First-principles data

We ran harmonic transition-state theory on r²SCAN+rVV10//rev-vdW-DF2 on IrF* → Ir* + F* on B-precovered Ir(111) (23.3 B/nm²) (cell cross-section 1.03 nm^2) (remark: the same calculation in rev-vdW-DF2 missed its lab check on clean surfaces' barriers; the surface itself rearranges; the search may have missed a lower arrangement of the layer) and found that its log10 of the forward rate coefficient in s⁻¹ at 200 °C is 2.9, its log10 of the forward rate coefficient in s⁻¹ at 300 °C is 4.5, its log10 of the forward rate coefficient in s⁻¹ at 400 °C is 5.7 and its log10 of the reverse rate constant in s⁻¹ at 300 °C, per site at unit coverages is -2.6.
When SiCl4(ad) → SiCl3(ad) + Cl(ad) on Ni/Si-terminated NiSi(111) precovered with CO at 6.9 × 10¹⁴ cm⁻² (cell cross-section 1.16 nm^2) is calculated with harmonic transition-state theory on r²SCAN+rVV10//rev-vdW-DF2 (remark: the same calculation in rev-vdW-DF2 missed its lab check on clean surfaces' barriers; the surface itself rearranges; may be too fast, as any rise to the separated fragments isn't counted), the log10 of the forward rate coefficient in s⁻¹ at 200 °C is -7.4, the log10 of the forward rate coefficient in s⁻¹ at 300 °C is -4.0, the log10 of the forward rate coefficient in s⁻¹ at 400 °C is -1.7 and the base-10 logarithm of the reaction probability per incident gas molecule at 300 °C, if not blocked by the layer is -15.3.
When the reaction Al(C2H5)3* → Al(C2H5)2* + C2H5* on Al/Ni-terminated NiAl(110) precovered with 3.0 (EtCp) per nm² (cell cross-section 1.64 nm^2) is calculated with harmonic transition-state theory on optB88-vdW//rev-vdW-DF2 (remark: the same calculation in rev-vdW-DF2 missed its lab check on clean surfaces' barriers; it may split as it lands; may be too fast, as any rise to the separated fragments isn't counted), the log10 of the forward rate coefficient in s⁻¹ at 200 °C is -4.9, the log10 of the forward rate coefficient in s⁻¹ at 300 °C is -2.2 and the log10 of the forward rate coefficient in s⁻¹ at 400 °C is -0.3.
We ran harmonic transition-state theory on optB88-vdW//rev-vdW-DF2 on the reaction Ru(CH2CHCH2)2(cod)* + O* → Ru(CH2CHCH2)(CH2CCH2)(cod)* + OH* on Ru(0001) precovered with 7.5 O per nm² (1.59 nm² cell, cod: 1,5-cyclooctadiene) (remark: the same calculation in rev-vdW-DF2 missed its lab check on clean surfaces' barriers; may be too fast, as any rise to the separated fragments isn't counted) and found that its log10 k_fwd (s⁻¹ per site, unit coverages) at 200 °C is -3.1, its log10 k_fwd (s⁻¹ per site, unit coverages) at 300 °C is -0.3 and its log10 k_fwd (s⁻¹ per site, unit coverages) at 400 °C is 1.6.